tetragonal Sr2Ba2P2O (space group I4/mmm, no. 139)
functional: r2SCAN and r2SCAN+rVV10
highest polar longitudinal frequency: 387 cm-1